We ran rev-vdW-DF2 on Ge2As2Te5 (P-3m1, no. 164) (under biaxial strain of -3.6% in the (0001) plane, other dimensions fixed) and found that its avg. NN distance r_NN is 2.861 Å, its minimum first-shell distance around Te is 2.813 Å and its distance from tellurium to the furthest atom in its first coordination sphere is 2.970 Å.
When YAl5N6 (P-3m1, no. 164) (at the lattice parameters of YGa5N6) is calculated with r2SCAN meta-GGA, the avg. NN distance r_NN is 2.154 Å and the average Al-site bond length (6 nearest neighbors) is 2.141 Å.